HfNi5Sb [#123]; r2SCAN meta-GGA; Sb 5p electron count per atom (filled states) 3.7; centre of gravity of the occupied Sb 5p states with respect to the Fermi energy -4.40 eV
AgAu12In6 [P-1]; r2SCAN meta-GGA; In 5p electron count per atom (filled states) 2.1; centre of gravity of the occupied In 5p states with respect to the Fermi energy -4.07 eV
Rb2O2 [#64]; r2SCAN meta-GGA; Rb 4p electron count per atom (filled states) 6.0; centroid of the occupied Rb 4p PDOS (E_VBM = 0) -10.98 eV; O 2p electron count per atom (filled states) 4.7; centroid of the occupied O 2p PDOS (E_VBM = 0) -2.48 eV
Sr5Au2Bi5 [#12]; r²SCAN+rVV10; Au 5d electron count per atom (filled states) 9.8; centre of gravity of the occupied Au 5d states with respect to the Fermi energy -4.80 eV; Bi 6s electron count per atom (filled states) 1.8; centre of gravity of the occupied Bi 6s states with respect to the Fermi energy -10.91 eV; Bi 6p electron count per atom (filled states) 4.3; centre of gravity of the occupied Bi 6p states with respect to the Fermi energy -2.22 eV
PbCd2UO6 [#148]; r2SCAN meta-GGA; U 6d electron count per atom (filled states) 1.8; centroid of the occupied U 6d PDOS (E_VBM = 0) -3.71 eV; U 5f electron count per atom (filled states) 2.5; centroid of the occupied U 5f PDOS (E_VBM = 0) -2.20 eV; O 2p electron count per atom (filled states) 4.8; centroid of the occupied O 2p PDOS (E_VBM = 0) -2.47 eV
PdAu2Sn4 [C2/m]; r2SCAN meta-GGA; Pd 4d electron count per atom (filled states) 9.3; centre of gravity of the occupied Pd 4d states with respect to the Fermi energy -3.67 eV; Au 5d electron count per atom (filled states) 9.6; centre of gravity of the occupied Au 5d states with respect to the Fermi energy -5.18 eV; Sn 5s electron count per atom (filled states) 1.6; centre of gravity of the occupied Sn 5s states with respect to the Fermi energy -7.12 eV
MnPdPtO6 [#163]; r2SCAN meta-GGA; Mn 3d electron count per atom (filled states) 4.9; centroid of the occupied Mn 3d PDOS (E_VBM = 0) -3.72 eV; Pd 4d electron count per atom (filled states) 7.9; centroid of the occupied Pd 4d PDOS (E_VBM = 0) -4.35 eV; Pt 5d electron count per atom (filled states) 7.5; centroid of the occupied Pt 5d PDOS (E_VBM = 0) -4.25 eV
HfMo2 [#227]; r2SCAN meta-GGA; Hf 5d electron count per atom (filled states) 2.8; centre of gravity of the occupied Hf 5d states with respect to the Fermi energy -1.74 eV; Mo 4d electron count per atom (filled states) 5.2; centre of gravity of the occupied Mo 4d states with respect to the Fermi energy -2.35 eV
Li2MgIn [#225]; r2SCAN meta-GGA; In 5s electron count per atom (filled states) 1.5; centre of gravity of the occupied In 5s states with respect to the Fermi energy -5.51 eV; In 5p electron count per atom (filled states) 3.4; centre of gravity of the occupied In 5p states with respect to the Fermi energy -1.75 eV
Sr2MgRh4Sn3 [#115]; r2SCAN meta-GGA; Rh 4d electron count per atom (filled states) 8.7; centre of gravity of the occupied Rh 4d states with respect to the Fermi energy -2.24 eV; Sn 5s electron count per atom (filled states) 1.5; centre of gravity of the occupied Sn 5s states with respect to the Fermi energy -7.90 eV; Sn 5p electron count per atom (filled states) 2.9; centre of gravity of the occupied Sn 5p states with respect to the Fermi energy -3.03 eV
KZn4As3 [#166]; r2SCAN meta-GGA; K 3p electron count per atom (filled states) 6.0; centroid of the occupied K 3p PDOS (E_VBM = 0) -14.82 eV; Zn 3d electron count per atom (filled states) 10; centroid of the occupied Zn 3d PDOS (E_VBM = 0) -7.53 eV; As 4s electron count per atom (filled states) 1.8; centroid of the occupied As 4s PDOS (E_VBM = 0) -11.09 eV
VFe4 [#87]; r2SCAN meta-GGA; V 3d electron count per atom (filled states) 3.9; centre of gravity of the occupied V 3d states with respect to the Fermi energy -2.34 eV; Fe 3d electron count per atom (filled states) 6.8; centre of gravity of the occupied Fe 3d states with respect to the Fermi energy -2.53 eV
Fe3CoPd12 [#123]; r2SCAN meta-GGA; Fe 3d electron count per atom (filled states) 6.3; centre of gravity of the occupied Fe 3d states with respect to the Fermi energy -4.10 eV; Co 3d electron count per atom (filled states) 7.5; centre of gravity of the occupied Co 3d states with respect to the Fermi energy -2.67 eV; Pd 4d electron count per atom (filled states) 9.3; centre of gravity of the occupied Pd 4d states with respect to the Fermi energy -2.95 eV
SrZnGe [P-6m2]; r2SCAN meta-GGA; Zn 3d electron count per atom (filled states) 10; centre of gravity of the occupied Zn 3d states with respect to the Fermi energy -7.41 eV; Ge 4s electron count per atom (filled states) 1.7; centre of gravity of the occupied Ge 4s states with respect to the Fermi energy -8.29 eV; Ge 4p electron count per atom (filled states) 4.2; centre of gravity of the occupied Ge 4p states with respect to the Fermi energy -1.96 eV
ordered MgGe0.5Si0.5N2 [#31]; r2SCAN meta-GGA; N 2p electron count per atom (filled states) 4.7; centroid of the occupied N 2p PDOS (E_VBM = 0) -2.68 eV
SrTeS3 [#33]; r²SCAN+rVV10; Te 5s electron count per atom (filled states) 1.8; centroid of the occupied Te 5s PDOS (E_VBM = 0) -11.79 eV; Te 5p electron count per atom (filled states) 3.1; S 3p electron count per atom (filled states) 4.9; centroid of the occupied S 3p PDOS (E_VBM = 0) -2.18 eV
Mn4GaSe8 [#216]; r2SCAN meta-GGA; Mn 3d electron count per atom (filled states) 5.3; centre of gravity of the occupied Mn 3d states with respect to the Fermi energy -3.65 eV; Ga 4s electron count per atom (filled states) 1.1; centre of gravity of the occupied Ga 4s states with respect to the Fermi energy -8.12 eV; Ga 4p electron count per atom (filled states) 1.7; Se 4p electron count per atom (filled states) 4.6
Ba2CaSb2 [#72]; r²SCAN+rVV10; Ba 5p electron count per atom (filled states) 6.0; centroid of the occupied Ba 5p PDOS (E_VBM = 0) -13.74 eV; Sb 5s electron count per atom (filled states) 1.8; centroid of the occupied Sb 5s PDOS (E_VBM = 0) -8.08 eV; Sb 5p electron count per atom (filled states) 5.0; centroid of the occupied Sb 5p PDOS (E_VBM = 0) -1.22 eV
CaZnGa [#187]; r2SCAN meta-GGA; Zn 3d electron count per atom (filled states) 10; centre of gravity of the occupied Zn 3d states with respect to the Fermi energy -7.40 eV; Ga 4s electron count per atom (filled states) 1.6; centre of gravity of the occupied Ga 4s states with respect to the Fermi energy -6.19 eV; Ga 4p electron count per atom (filled states) 3.3; centre of gravity of the occupied Ga 4p states with respect to the Fermi energy -1.93 eV
BaSn2F10 [C2/c]; r2SCAN meta-GGA; Ba 5p electron count per atom (filled states) 6.0; centroid of the occupied Ba 5p PDOS (E_VBM = 0) -8.15 eV; Sn 5s electron count per atom (filled states) 0.5; centroid of the occupied Sn 5s PDOS (E_VBM = 0) -5.33 eV; Sn 5p electron count per atom (filled states) 0.7; centroid of the occupied Sn 5p PDOS (E_VBM = 0) -2.88 eV
C30H38N4O6S2 [#2]; r²SCAN+rVV10; C 2p electron count per atom (filled states) 2.9; centroid of the occupied C 2p PDOS (E_VBM = 0) -5.09 eV; H 1s electron count per atom (filled states) 0.6; centroid of the occupied H 1s PDOS (E_VBM = 0) -6.05 eV; O 2p electron count per atom (filled states) 4.9; centroid of the occupied O 2p PDOS (E_VBM = 0) -3.72 eV
Sc5RhGa4 [#123]; r2SCAN meta-GGA; Sc 3d electron count per atom (filled states) 1.9; centre of gravity of the occupied Sc 3d states with respect to the Fermi energy -2.10 eV; Rh 4d electron count per atom (filled states) 8.4; centre of gravity of the occupied Rh 4d states with respect to the Fermi energy -2.88 eV; Ga 4s electron count per atom (filled states) 1.2; centre of gravity of the occupied Ga 4s states with respect to the Fermi energy -6.76 eV
La2Au4GaSn3 [#115]; r2SCAN meta-GGA; La 5d electron count per atom (filled states) 2.1; centre of gravity of the occupied La 5d states with respect to the Fermi energy -2.36 eV; La 4f electron count per atom (filled states) 0.2; centre of gravity of the occupied La 4f states with respect to the Fermi energy -1.61 eV; Au 5d electron count per atom (filled states) 9.6; centre of gravity of the occupied Au 5d states with respect to the Fermi energy -5.23 eV
ScHfAu2 [#123]; r2SCAN meta-GGA; Sc 3d electron count per atom (filled states) 1.8; centre of gravity of the occupied Sc 3d states with respect to the Fermi energy -2.59 eV; Hf 5d electron count per atom (filled states) 3.1; centre of gravity of the occupied Hf 5d states with respect to the Fermi energy -2.73 eV; Au 5d electron count per atom (filled states) 9.5; centre of gravity of the occupied Au 5d states with respect to the Fermi energy -5.42 eV
La12Ni5Sn [#71]; r2SCAN meta-GGA; Sn 5s electron count per atom (filled states) 1.4; centre of gravity of the occupied Sn 5s states with respect to the Fermi energy -7.16 eV; Sn 5p electron count per atom (filled states) 3.0; centre of gravity of the occupied Sn 5p states with respect to the Fermi energy -1.81 eV
Ba5Zn4In [#123]; r2SCAN meta-GGA; Ba 5p electron count per atom (filled states) 6.0; centre of gravity of the occupied Ba 5p states with respect to the Fermi energy -14.09 eV; Zn 3d electron count per atom (filled states) 10; centre of gravity of the occupied Zn 3d states with respect to the Fermi energy -7.23 eV; In 5s electron count per atom (filled states) 1.7; centre of gravity of the occupied In 5s states with respect to the Fermi energy -4.94 eV
Ag8Ga6Sn [#148]; r2SCAN meta-GGA; Ag 4d electron count per atom (filled states) 9.8; centre of gravity of the occupied Ag 4d states with respect to the Fermi energy -5.16 eV; Ga 4s electron count per atom (filled states) 1.3; centre of gravity of the occupied Ga 4s states with respect to the Fermi energy -6.00 eV; Ga 4p electron count per atom (filled states) 2.2; centre of gravity of the occupied Ga 4p states with respect to the Fermi energy -3.65 eV
CsAgMnCl4 [P21/m]; r²SCAN+U+rVV10; Cl 3p electron count per atom (filled states) 5.7; centroid of the occupied Cl 3p PDOS (E_VBM = 0) -2.45 eV
NaCu(SO4)F [#15]; r²SCAN+U; Cu 3d electron count per atom (filled states) 9.1; centroid of the occupied Cu 3d PDOS (E_VBM = 0) -3.14 eV; S 3p electron count per atom (filled states) 1.2; centroid of the occupied S 3p PDOS (E_VBM = 0) -6.21 eV; O 2p electron count per atom (filled states) 4.9; centroid of the occupied O 2p PDOS (E_VBM = 0) -2.95 eV
PrMgSn [#139]; r2SCAN meta-GGA; Pr 5d electron count per atom (filled states) 2.4; centre of gravity of the occupied Pr 5d states with respect to the Fermi energy -1.53 eV; Sn 5s electron count per atom (filled states) 1.5; centre of gravity of the occupied Sn 5s states with respect to the Fermi energy -7.23 eV; Sn 5p electron count per atom (filled states) 3.4; centre of gravity of the occupied Sn 5p states with respect to the Fermi energy -1.84 eV
MgPd3Al2 [#123]; r2SCAN meta-GGA; Pd 4d electron count per atom (filled states) 9.4; centre of gravity of the occupied Pd 4d states with respect to the Fermi energy -3.84 eV; Al 3p electron count per atom (filled states) 2.3; centre of gravity of the occupied Al 3p states with respect to the Fermi energy -4.13 eV
K2U3TaO12 [#12]; r²SCAN+U; K 3p electron count per atom (filled states) 6.0; centroid of the occupied K 3p PDOS (E_VBM = 0) -13.18 eV; U 6d electron count per atom (filled states) 1.6; centroid of the occupied U 6d PDOS (E_VBM = 0) -4.00 eV; U 5f electron count per atom (filled states) 2.4; centroid of the occupied U 5f PDOS (E_VBM = 0) -2.45 eV